Calculations on TiCaGe2O7 (No. 5) (+1% biaxial strain parallel to (001)) with MACE-MPA-0 (machine-learned potential) yield a strain energy per atom of 1.368 meV/atom and a mean in-plane stress σ_∥ (positive = tensile) of 1.709 GPa. Calculations on In4P2BiSb (No. 25) (-0.5% strain applied along the [100] axis) with MACE-MPA-0+D3(BJ) (machine-learned potential) yield a strain energy per atom of 0.090 meV/atom and a stress along the uniaxial loading direction (positive for tension) of -0.189 GPa. With PET-OMAD-S+D3(BJ) (machine-learned potential), we obtain for C5H9NO6S (No. 2) (+3% strain applied along the [001] axis) a strain energy per atom of 0.708 meV/atom and a stress along the uniaxial loading direction (positive for tension) of 0.802 GPa. With PET-MAD-S 1.6 (machine-learned potential), we obtain for TiRh4Zn2Ge (P4/mmm) (+2% biaxial strain in the (001) plane) a strain energy per atom of 8.077 meV/atom and a mean in-plane stress σ_∥ (positive = tensile) of 4.851 GPa.